Calculated properties

With r2SCAN, we obtain for Na2Ba4Sn7Sb2O24 (P-1) a G-modulus of 31 GPa and an elastic modulus (E) of 83 GPa.

With r2SCAN, quasi-harmonic to first order, we obtain for GdAlO3 perovskite (Pnma) a direction-averaged linear expansion coefficient α_L(300 K) computed with the r2SCAN functional of 6.8 10⁻⁶/K, a mean α_L (r²SCAN, 300–1000 K) of 8.5 10⁻⁶/K, a r2SCAN Grüneisen parameter γ at 300 K of 1.37 and an α_V B_T (300 K, r²SCAN) of 4.01 MPa/K.

Calculations on double perovskite UMgBa2O6 with r2SCAN yield a formation enthalpy of -3.31 eV/atom. In the lab, it shows a formation enthalpy of -3245.9 kJ/mol (298.15 K).

With Boltzmann equation in r2SCAN, we obtain for ScRhO3 (R3c) (temperature: 300, grain: 2) an average κ_L at 300 K (BTE, r2SCAN) of 25.14 W m-1 K-1, a r2SCAN BTE phonon thermal conductivity κ_ph in the direction of poorest heat conduction at 300 K of 22.92 W m-1 K-1, a κ_ph anisotropy ratio (max/min, 300 K, r2SCAN-BTE) of 1.29, a r2SCAN Boltzmann-equation mean phonon linewidth relative to frequency at 300 K of 0.86 %, a Wigner coherence term as a fraction of the total lattice thermal conductivity at 300 K (r2SCAN, Boltzmann transport) of 1.05 % and an orientationally averaged lattice thermal conductivity κ_lat for 2 nm grains at 300 K from the Boltzmann transport equation with r2SCAN of 2.16 W m-1 K-1.

With G0W0@r2SCAN, we obtain for NbKS2 (R3m) a G0W0 Fermi surface complexity factor for electrons of 12.1, a minimum eigenvalue of the G0W0 electron effective mass tensor of 0.67 m0, a m_e* (G0W0, heaviest direction) of 0.75 m0, an assured electron complexity factor (G0W0) of 6.7 and an assured DOS mass m_d* for electrons from G₀W₀ of 2.10 m0.

With an independent-particle absorption spectrum (r2SCAN+rVV10, shifted to HSE06's gap), we obtain for Na3Cu3SeS2 (Pmmn) a calculated optical absorption edge minus bandgap of 0.03 eV, a Δn at 589 nm of 0.103 and a real part of the complex refractive index at 589 nm of 2.64.

With AMSET without the carriers' screening of phonons (r2SCAN's bands fitted to HSE06's, with spin-orbit coupling), we obtain for Bi3YTe6 (R-3m) (temperature: 900, bands: hse06, carriers: holes, doping: 19) a thermoelectric power from AMSET for 10¹⁹ holes/cm³ at 900 K of 112 μV K⁻¹, a maximum p-type power factor at 900 K from AMSET of 5.3 μW/(cm K²), an AMSET best-axis power factor S²σ at optimal hole doping at 900 K of 5.6 μW/(cm K²), a p-type power factor anisotropy at 900 K (AMSET, best-axis peak over worst-axis value at the same doping) of 1.2 and a ZT_max (p-type, T = 900 K, κ_ph assumed) of 0.36.

With AMSET without the carriers' screening of phonons (r2SCAN's bands fitted to HSE06's, with spin-orbit coupling), we obtain for CdMgSb4 (F222) (temperature: 600, bands: hse06, carriers: holes, doping: 19) an inverse hole lifetime due to polar phonons in the impurity-free crystal at 600 K of 57.2 per ps and a thermoelectric power from AMSET for 10¹⁹ holes/cm³ at 600 K of 451 μV K⁻¹.

Calculations on KN3H (P1) with HSE06 yield a formation enthalpy of -0.13 eV/atom.

With Boltzmann equation in PET-MAD, on a structure that the potential relaxed and DFT didn't, we obtain for Sc3AsSe3 (I4132) (temperature: 300) a mean phonon thermal conductivity κ_ph at 300 K from the Peierls-Boltzmann equation with a learned interatomic potential of 5.16 W m-1 K-1, a largest eigenvalue of the κ_l tensor at 300 K (MLIP + BTE) of 5.16 W m-1 K-1, a smallest eigenvalue of κ_lat (ML potential, phonon BTE, T = 300 K) of 5.16 W m-1 K-1, a ratio of κ_L along the most conductive direction to that along the least conductive at 300 K (Boltzmann transport, ML interatomic potential) of 1.00, a mean lattice contribution to the thermal conductivity at 300 K with all elements monoisotopic (Boltzmann equation, machine-learnt potential) of 5.24 W m-1 K-1 and an avg. phonon linewidth/frequency (300 K, BTE, ML potential) of 0.95 %.

Calculations on ZrGe2O6 (P-31m) with DD-r2SCANH with spin-orbit coupling yield a calculated bandgap energy of 6.34 eV.

With HSE06, we obtain for ZnGa4P4S (R3m) a formation enthalpy of -0.59 eV/atom.

With r2SCAN, we obtain for Ga4CoN5(11-20) (P3m1) a WF of 4.95 eV.

With r2SCAN, we obtain for Pt2NiV(001) (Pmmn) (non-spin-polarized) a WF of 5.21 eV.

With HSE06, on the structure from r2SCAN+rVV10, we obtain for Ge4SiS6 (Cc) an ion-clamped dielectric constant from the HSE06 hybrid functional of 7.06.

With r2SCAN, without spin-orbit coupling, at 300 K, we obtain for PtPd3Tl2Se6 (R-3m) an electron DOS mass of 1.02 m0 and a hole density-of-states effective mass of 2.97 m0.